Calculated properties

## rhombohedral CoCrO$_3$ (R-3, rhombohedral)
r2SCAN+U results
energy of formation: -1.8 eV/atom

## tetragonal AlCaRhSi$_2$ (I-4m2, tetragonal)
DFT (r2SCAN) results
energy of formation: -0.7 eV/atom

## monoclinic Br$_8$Pb$_2$PuTl (P2/m, monoclinic)
r2SCAN+U results
energy of formation: -1.3 eV/atom

## monoclinic Ba$_2$CaCr$_2$CuF$_{14}$ (C2/c, monoclinic)
r2SCAN+U results
energy of formation: -3.5 eV/atom

## BaTiV2O8 (P-3m1)
DFT (r2SCAN) results
energy of formation: -3.0 eV/atom

## tetragonal Br$_4$I$_2$Rb$_2$Te (I4/mmm, tetragonal)
r2SCAN+rVV10 results
energy of formation: -1.1 eV/atom

## orthorhombic CoGaTb (Pnma, orthorhombic)
DFT (r2SCAN) results
energy of formation: -0.4 eV/atom

## hexagonal Al$_2$Pd$_3$Zr$_3$ (P6$_3$/mcm, hexagonal)
DFT (r2SCAN) results
energy of formation: -0.7 eV/atom

## monoclinic B$_8$O (Cm, monoclinic)
DFT (r2SCAN) results
energy of formation: -0.6 eV/atom

## orthorhombic GePdPt$_{14}$ (Cmmm, orthorhombic)
DFT (r2SCAN) results
energy of formation: -0.1 eV/atom

## orthorhombic BaCa$_5$Sr$_7$ (Imm2, orthorhombic)
DFT (r2SCAN) results
energy of formation: 0.0 eV/atom

## hexagonal CSY$_2$ (P6$_3$/mmc, hexagonal)
DFT (r2SCAN) results
energy of formation: -1.5 eV/atom

## tetragonal F$_4$SrZn (I4/mcm, tetragonal)
DFT (r2SCAN) results
energy of formation: -3.4 eV/atom

## LaMgSiH (P4/nmm)
DFT (r2SCAN) results
energy of formation: -0.7 eV/atom

## tetragonal AlCa$_6$Ga (I4/mmm, tetragonal)
DFT (r2SCAN) results
energy of formation: -0.2 eV/atom

## orthorhombic GeLa$_6$P$_4$ (Cmcm, orthorhombic)
r2SCAN+rVV10 results
energy of formation: -1.5 eV/atom